Calculated properties

Within r2SCAN on r2SCAN+rVV10 geometries, a surface Al atom (bonded to 3 O and F; 1.7 Å below the adsorbate-free surface's top heavy atom) beside reacted InMe3 (split into C2H6In (on F) and CH3 (on Al)) on amorphous Al₂O₃ with 7.2 F atoms/nm² (coverage = 0.90/nm2) (remark: one small patch, and a learned potential made the glass; the surface is metastable, as it has a lower form; other products may be lower) is found to have a ground-state q_Bader(Al) of 2.49 e and a Bader atomic charge q(Al) in the core-hole final state, hole charge counted of 2.98 e.